Simulation summary

crystal  symmetry  method  highest polar longitudinal frequency [cm-1]
ZrRhBi  F-43m  r2SCAN meta-GGA  226
BaMo₂O₁₆P₄  P2₁/c, #14  r2SCAN+U and HSE06  1301
ordered In₀.₁₂₅Al₀.₈₇₅N  Cm, #8  r2SCAN meta-GGA  882
Fe₂YBa₃O₉  P3m1, #156  r2SCAN+U and HSE06  772
CuDyOSe  P4/nmm, #129  r2SCAN meta-GGA  574
BaSeS₂  P4̄2₁m, #113  r2SCAN and r2SCAN+rVV10  377
LiNbO3-type TiMgO₃  -  r2SCAN meta-GGA  834
AlRuO4  P21/c  PBEsol+U  756